DFT results

HSE06 on r2SCAN geometries run on silicon (Fd3̄m), interstitial calcium atom at a 90° Shockley partial dislocation, Burgers vector 1/6⟨112⟩, line along ⟨110⟩, glide plane (111), core structure: glide set, with the double-period reconstruction, one defect per 15.4 Å of line (remark: the same calculation in r2SCAN missed its lab check) finished: binding energy to the dislocation in charge state +2 (positive = attractive) = 2.03 eV, binding energy to the dislocation in charge state +1 (positive = attractive) = 2.07 eV
RPBE on PBEsol geometries run on tungsten (Im3̄m), substitutional Ar on the W site at the 1/2⟨111⟩ 71° mixed dislocation, Burgers vector 1/2⟨111⟩, line along ⟨111⟩, glide plane (110), one defect per 8.2 Å of line (remark: the same calculation in r2SCAN missed its lab check) finished: defect–dislocation interaction energy, with attraction counted as positive = 2.45 eV
HSE06 on r2SCAN geometries run on zinc telluride (F4̄3m), Na_Zn at the Zn core of the 30° Shockley partial dislocation, Burgers vector 1/6⟨112⟩, line along ⟨110⟩, glide plane (111), core structure: glide set, unreconstructed, one defect per 17.3 Å of line (remark: the same calculation in r2SCAN missed its lab check in Si; includes the potential of a charged line, which depends on the cell) finished: binding energy to the dislocation (positive = attractive) at a Fermi level 0.5 eV above the VBM = 0.95 eV, binding energy to the dislocation (positive = attractive) at a Fermi level 1.39 eV above the VBM = 0.95 eV
dielectric-dependent r2SCAN hybrid on r2SCAN geometries run on aluminum nitride (P6₃mc), Ge substituting for Al at a mixed (a+c) threading dislocation, Burgers vector 1/3⟨11-23⟩, line along [0001], glide plane (1-100), lowest core structure found, one defect per 10.0 Å of line (remark: the same calculation in r2SCAN missed its lab check in Si; may not be converged with the cell's size) finished: binding energy to the dislocation in charge state +1 (positive = attractive) = 0.56 eV
r²SCAN run on germanium (Fd3̄m), interstitial titanium atom at a 30° Shockley partial dislocation, Burgers vector 1/6⟨112⟩, line along ⟨110⟩, glide plane (111), core structure: glide set, with its core atoms paired along the line, one defect per 16.1 Å of line (remark: this method missed its lab check in Si) finished: defect–dislocation interaction energy at EF = Eg/2 above the VBM, attraction counted as positive, charge 0 at the core and +1 in bulk = 0.25 eV, binding energy to the dislocation in charge state +1 (positive = attractive) = 0.33 eV
r²SCAN run on SiC (F-43m), S on C's site at the Si core of the 90° Shockley partial, Burgers vector 1/6⟨112⟩, line along ⟨110⟩, glide plane (111), core structure: glide set, with the double-period reconstruction, one defect per 12.3 Å of line (remark: this method missed its lab check in Si) finished: binding energy to the dislocation (positive = attractive) at a Fermi level 0.52 eV above the VBM = 1.25 eV, binding energy to the dislocation (positive = attractive) at a Fermi level 1.72 eV above the VBM = 1.25 eV
HSE06 on r2SCAN geometries run on GaAs (F-43m), Ge on As's site at the As core of the perfect 60° dislocation, Burgers vector 1/2⟨110⟩, line along ⟨110⟩, glide plane (111), core structure: glide set, with a 5/7 ring and a single period, one defect per 16.0 Å of line (remark: the same calculation in r2SCAN missed its lab check in Si; includes the potential of a charged line, which depends on the cell) finished: defect–dislocation interaction energy at EF = Eg/2 above the VBM, attraction counted as positive, charge +1 at the core and -1 in bulk = 0.76 eV, binding energy to the dislocation in charge state -1 (positive = attractive) = 0.25 eV
r²SCAN run on gallium nitride (P6₃mc), Cd substituting for Ga at a mixed (a+c) threading dislocation, Burgers vector 1/3⟨11-23⟩, line along [0001], glide plane (1-100), lowest core structure found, one defect per 10.4 Å of line (remark: this method missed its lab check in Si; may not be converged with the cell's size) finished: binding energy to the dislocation in charge state -1 (positive = attractive) = 1.83 eV, binding energy to the dislocation in charge state 0 (positive = attractive) = 2.55 eV
r²SCAN run on indium phosphide (F4̄3m), V_In at the P core of the 30° Shockley partial dislocation, Burgers vector 1/6⟨112⟩, line along ⟨110⟩, glide plane (111), core structure: glide set, with its core atoms paired along the line, one defect per 16.7 Å of line (remark: this method missed its lab check in Si; includes the potential of a charged line, which depends on the cell; a neighbour fills the vacancy at the core or in the bulk) finished: binding energy to the dislocation (positive = attractive) at a Fermi level 0.49 eV above the VBM = 0.93 eV, binding energy to the dislocation (positive = attractive) at a Fermi level 0.99 eV above the VBM = 1.15 eV
HSE06 on r2SCAN geometries run on C (Fd-3m), interstitial H at the 30° Shockley partial, Burgers vector 1/6⟨112⟩, line along ⟨110⟩, glide plane (111), core structure: glide set, with its core atoms paired along the line, one defect per 10.1 Å of line (remark: the same calculation in r2SCAN missed its lab check in Si; the core shifts or is rebuilt, so it depends on the defects' spacing) finished: binding energy to the dislocation in charge state 0 (positive = attractive) = 3.10 eV, binding energy to the dislocation in charge state +1 (positive = attractive) = 2.33 eV, binding energy to the dislocation in charge state -1 (positive = attractive) = 3.89 eV
dielectric-dependent r2SCAN hybrid on r2SCAN geometries run on gallium antimonide (F4̄3m), Be substituting for Ga at the Sb core of a 30° Shockley partial, Burgers vector 1/6⟨112⟩, line along ⟨110⟩, glide plane (111), core structure: glide set, with its core atoms paired along the line, one defect per 17.3 Å of line (remark: the same calculation in r2SCAN missed its lab check in Si; includes the potential of a charged line, which depends on the cell; an electronic state is unsure) finished: binding energy to the dislocation in charge state -1 (positive = attractive) = 0.19 eV
RPBE on PBEsol geometries run on niobium (Im3̄m), Nb-site Bi impurity at the screw dislocation (b = 1/2⟨111⟩), Burgers vector 1/2⟨111⟩, line along ⟨111⟩, one defect per 8.5 Å of line (remark: the same calculation in r2SCAN missed its lab check in other metals; only the best place tried, as it's hardly bound or is repelled) finished: defect–dislocation interaction energy, with attraction counted as positive = -0.04 eV
r²SCAN run on gallium phosphide (F4̄3m), Zn_Ga at the Ga core of the 30° Shockley partial dislocation, Burgers vector 1/6⟨112⟩, line along ⟨110⟩, glide plane (111), core structure: glide set, with its core atoms paired along the line, one defect per 15.4 Å of line (remark: this method missed its lab check in Si; includes the potential of a charged line, which depends on the cell) finished: binding energy to the dislocation (positive = attractive) at a Fermi level 0.42 eV above the VBM = 0.95 eV, binding energy to the dislocation (positive = attractive) at a Fermi level 1.47 eV above the VBM = -0.01 eV
r2SCAN on PBEsol geometries run on tantalum (Im3̄m), Ta-site Au impurity at the screw dislocation (b = 1/2⟨111⟩), Burgers vector 1/2⟨111⟩, line along ⟨111⟩, one defect per 8.5 Å of line (remark: this method missed its lab check; only the best place tried, as it's hardly bound or is repelled) finished: defect–dislocation interaction energy, with attraction counted as positive = -0.09 eV
r²SCAN run on ZnO (P63mc), Hg on Zn's site at the threading edge (a-type) dislocation, Burgers vector 1/3⟨11-20⟩, line along [0001], glide plane (1-100), core structure: 8 ring, one defect per 10.4 Å of line (remark: this method missed its lab check in Si) finished: binding energy to the dislocation (positive = attractive) at a Fermi level 0.18 eV above the VBM = 0.93 eV, binding energy to the dislocation (positive = attractive) at a Fermi level 1.19 eV above the VBM = 0.93 eV
RPBE on PBEsol geometries run on silver (Fm3̄m), substitutional Ti on the Ag site at the 1/2⟨110⟩ edge dislocation, Burgers vector 1/2⟨110⟩, line along ⟨112⟩, glide plane (111), one defect per 9.9 Å of line (remark: the same calculation in r2SCAN missed its lab check; only the best place tried, as it's hardly bound or is repelled) finished: defect–dislocation interaction energy, with attraction counted as positive = -0.01 eV